First-principles data

When the gas-phase ligand exchange Nb((CH3)3CN)(N(CH3)2)3 + Al(CH3)2Cl → Nb((CH3)3CN)(N(CH3)2)2Cl + Al(N(CH3)2)(CH3)2 is calculated with ωB97X-D3(BJ), the Nb–Cl internuclear separation for the new bond in the first-listed product is 2.36 Å, the Mayer bond order of the new Nb-Cl bond in the first product is 0.91, the Hirshfeld atomic charge of niobium in product 1 is 0.74 e, the Al-N distance (new bond, second product) is 1.78 Å, the Mayer bond index for the Al-N bond formed in the second product is 1.14 and the Hirshfeld charge on Al in the second product is 0.57 e.

We ran ωB97X-D3(BJ) on the abstraction reaction NbCl5 + GeH3 → NbCl4 + GeH3Cl in the gas phase and found that its R_Nb–Cl (reacting bond in reactant 1) is 2.30 Å, its Nb–Cl Mayer bond order in the first reactant (reacting bond) is 1.13 and its Hirshfeld atomic charge on niobium in reactant 1 is 0.74 e.